Calculated properties

substitutional N on an O site with added H near the amorphous SiO2/amorphous InGaZnO4 interface, at a depth of 6.5 Å in amorphous InGaZnO4 from interface 1 by HISS (remark: one site in one model; shallow levels aren't counted; the passivant doesn't stay bonded at the defect; includes a wider rearrangement of the stack; a more oxidized form may be more stable) → stable charge with the Fermi level at the VBM of amorphous InGaZnO4 6 e, stable charge with the Fermi level at the CBM of amorphous InGaZnO4 0.00 e